Compound; Case; Method; Remark; Energy referenced to nitrogen adsorbed on the surface [eV]
interstitial N in the subsurface of ferromagnetic Co(0001); 2 N* per cell, areal density 4.2 nm⁻², weakest-binding one moved to its minimum-energy site in the first 2.15 Å under the surface, other N* staying adsorbed; BEEF-vdW on rescaled rev-vdW-DF2 geometries; the same calculation in rev-vdW-DF2 missed its lab check on pure metals; 0.94